LDA predicts that triclinic Cu3Ga3S2O4 in P-1, no. 2 (remark: doubtful: it includes the strain energy of another functional's geometry) has a ΔH_mix relative to CuGaO2 (R-3m) and CuGaS2 (R-3m) of 61.53 meV atom⁻¹.